Calculated properties

| compound | symmetry | system | method | N↑ − N↓ in the atom's Voronoi cell [electrons] |
|---|---|---|---|---|
| monoclinic HfO2 | P21/c | Tc on Hf's site, charge 0, spin 3/2, about C1 symmetry, nucleus: Tc with 6 O at 1.93 to 2.16 Å, part of the defect and with the most spin | PBEsol on HSE06 geometries | 2.275 |